First-principles data

Compound & System & Method & Remark & Result \\
\hline
reaction Mo(CH2CHCH2)Cp(CO)2* → Mo(cyclo[CCHCHCHCH])(CH2CHCH2)(CO)2* + H* on Mo(110) & - & RPBE//rev-vdW-DF2 & this method puts whole depositions too far uphill & ΔE$_{rxn}$ (species adsorbed separately) -0.60 eV \\
CH$_3$C(C)C(CH)CH$_3$* → CH$_3$C(C)CCH$_3$* + CH* on Ru(0001) & - & r²SCAN+rVV10//rev-vdW-DF2 & not checked against measurements & ΔE$_{rxn}$ (species adsorbed separately) -0.07 eV \\
amorphous SiO2 with 4.1 OH per nm² & reaction O-H* + CoCp2 → O-Co(C5H5)* + CpH (CoCp2 = bis(cyclopentadienyl)cobalt) at a full inhibitor layer of (dimethylamino)trimethylsilane (bound by SiMe3(NMe2) + H* → SiC3H9* + C2H7N; 2.8 per nm²), 1.45 nm² cell & HSE06-D3(BJ)//r²SCAN+rVV10 & not checked against measurements; a spectator ligand has slipped on or left its metal; one patch of a glass that a learned potential made; the slab has a lower form & reaction energy from the separated reactants to the adsorbed products 2.44 eV \\